[PBEsol] CaLaPd (space group I4mm): intrinsic resistivity at 300 K = 72.3 micro-ohm cm
[PBEsol] BaMgZn (space group P4/nmm, No. 129), on the lattice of BaMgAu: intrinsic resistivity at 300 K = 34.2 micro-ohm cm
[PBEsol] MoV (space group Imma, No. 74), on the lattice of NbMo: intrinsic resistivity at 300 K = 14.2 micro-ohm cm
[PBEsol] La2ScSn2 (space group Immm, No. 71): intrinsic resistivity at 300 K = 55.9 micro-ohm cm
[r²SCAN] C14 ZrAl2 (space group P63/mmc) (remark: doubtful): intrinsic resistivity at 300 K = 33.2 micro-ohm cm
[PBEsol] BaZnGe (space group P63/mmc) (remark: doubtful): intrinsic resistivity at 300 K = 71.8 micro-ohm cm
[r²SCAN] La2Rh3Ge (space group R-3m), on the lattice of Y2Rh3Ge: intrinsic resistivity at 300 K = 24.3 micro-ohm cm
[PBEsol] bcc molybdenum, -1% uniaxial strain along [110]: intrinsic resistivity at 300 K = 5.2 micro-ohm cm; vs lab value: unstrained Mo (bcc, Im-3m): resistivity 5.2 μΩ cm (273 K)
[r²SCAN] AlNY3 (space group Pm-3m, No. 221), +1.6% biaxial strain in the (111) plane, other dimensions held: intrinsic resistivity at 300 K = 27.6 micro-ohm cm
[r²SCAN] GaLi2Pd (space group F-43m, No. 216): intrinsic resistivity at 300 K = 8.9 micro-ohm cm
[PBEsol] CoGa2 (space group P4/mmm, No. 123), +2% biaxial strain in the (110) plane: intrinsic resistivity at 300 K = 10.6 micro-ohm cm
[r²SCAN] face-centered cubic platinum, +3% uniaxial strain along [001]: intrinsic resistivity at 300 K = 10.6 micro-ohm cm; vs lab value: unstrained Pt (Fm-3m): resistivity 10.6 μΩ cm (bulk)
[r²SCAN] MoN (space group P63/mmc): intrinsic resistivity at 300 K = 18.5 micro-ohm cm
[PBEsol] HfTaWMo (space group Pm), on the lattice of TiTaWMo: intrinsic resistivity at 300 K = 13.6 micro-ohm cm
[PBEsol] LaTiCu2Ga (space group I-4m2) (remark: doubtful): intrinsic resistivity at 300 K = 87.5 micro-ohm cm
[PBEsol] TiAgZnAl (space group F-43m): intrinsic resistivity at 300 K = 48.9 micro-ohm cm